When RuMnP4 [P2/m] is calculated with MACE-MPA-0 (machine-learned potential), the average volume per atom is 14 A^3/atom. We ran hybrid DFT (HSE06) on SnZrBa2O6 [P4/mmm] and found that its average volume per atom is 14 A^3/atom.